Al2In2PSb3 (P-4m2, tetragonal) / DFT-PBEsol (remark: without LO-TO splitting) / highest optical phonon frequency at Γ: 332 cm^-1
CS14 (R-3m, rhombohedral), at 0.5 GPa / rVV10 (remark: without LO-TO splitting) / highest optical phonon frequency at Γ: 1483 cm^-1
Sn3AgNi4Ca2 (P-4m2, tetragonal) / PET-OMat-S (machine-learned potential) (remark: without LO-TO splitting) / highest optical phonon frequency at Γ: 230 cm^-1
LiMg3Ba4 (P4/mmm, tetragonal) / DFT-HSE06 (remark: without LO-TO splitting) / highest optical phonon frequency at Γ: 210 cm^-1
Zn8Zr3Hf (P3m1, trigonal) / MACE-MPA-0 (machine-learned potential) (remark: without LO-TO splitting) / highest optical phonon frequency at Γ: 218 cm^-1
Li2RbSbCl6 (R-3, rhombohedral) / SevenNet-l3i5 (machine-learned potential) (remark: without LO-TO splitting) / highest optical phonon frequency at Γ: 290 cm^-1
GaCo6MgC2 (Fm-3m, cubic) / PET-OMat-S (machine-learned potential) (remark: without LO-TO splitting) / highest optical phonon frequency at Γ: 738 cm^-1
TlZnN3O6 (R3, rhombohedral) / SevenNet-l3i5 (machine-learned potential) (remark: without LO-TO splitting) / highest optical phonon frequency at Γ: 1393 cm^-1
InPd5La4 (P4/mmm, tetragonal) / DFT-PBEsol (remark: without LO-TO splitting) / highest optical phonon frequency at Γ: 144 cm^-1
NiCoAu5Fe3 (Pm, monoclinic) / EAM (force field) (remark: without LO-TO splitting) / highest optical phonon frequency at Γ: 204 cm^-1
Ru3Ti3C4 (P3m1, trigonal) / MACE-MPA-0 (machine-learned potential) (remark: doubtful: it relaxed to a cell whose proportions differ from the given one's by over 8%; without LO-TO splitting) / highest optical phonon frequency at Γ: 589 cm^-1
FePd2Ni6 (C2/m) / EAM (force field) (remark: without LO-TO splitting) / highest optical phonon frequency at Γ: 262 cm^-1